Within PBEsol, the (10-11) face of hexagonal AlB2 (P6/mmm) (thickness t = 14.2 Å) is found to have a near-Fermi-level density of states (DOS, window half-width ≈ 0.2 eV) of 0.087 states/eV per atom.
Within HSE06, orthorhombic MnFe2Ga (Immm) is found to have a near-Fermi-level density of states (DOS, window half-width ≈ 0.2 eV) of 0.386 states/eV per atom, a spin polarization near EF of -36.45 % and a maximum spin magnetic moment on a single atom of 3.346 Bohr magnetons.